an As dangling bond (backed by three Ga) near the interface of HfO2 on GaAs(110), 1.2 Å into the GaAs from interface 2, the lower (110) face of GaAs against HfO2, total charge +1, reaction: As-H + H in a bond of the channel → bare As + H2 / HISS (remark: one path at one site in one model; the bonds that change differ from those named; the end was held apart, and is no minimum; the H2 is bound to the site; the products have a lower arrangement; a lower spin state wasn't relaxed; not checked against measurements) / energy of the reaction end point, taking the isolated charge-neutral dangling bond plus H2(g) plus a hole at the GaAs VBM as zero: 0.70 eV